Calculated properties

Formula; Space group; Functional; Bader volume averaged over Ca sites [Å³]; Bader volume averaged over Ni sites [Å³]; Bader volume averaged over Pt sites [Å³]; Bader volume averaged over O sites [Å³]
CaNiPtO4; Imma; r2SCAN+U; 13.5; 9.5; 13.2; 12.7